| formula | space group | case | functional | remark | result |
|---|---|---|---|---|---|
| tetragonal PbS₂Sn₄Te₃ | No. 139 | - | PBEsol | - | formation energy -0.31 eV per atom |
| V4Se7S | P3m1 | no spin | MS-PBEl | - | density of states within about 0.4 eV of the Fermi level 0.625 states/eV per atom |
| B2 IrTi | - | - | r2SCAN | doubtful: two programs disagree under PBEsol | refractive index at 589 nm 3.687; extinction coefficient at 193 nm 2.524 |
| orthorhombic BrCl₂Li₂Rb | No. 71 | +1.6% [010] uniaxial strain | HSE06 | doubtful | hole mass (harmonic mean over directions) 1.500 m_e |